formula  symmetry  functional  bulk modulus B [GPa]  measured
Rb2GeF6  Immm  DFT-r2SCAN  20  -
InSb  P-3m1  r²SCAN+rVV10  27  InSb (zincblende, F-43m): bulk modulus 45.6 GPa (ultrasonic)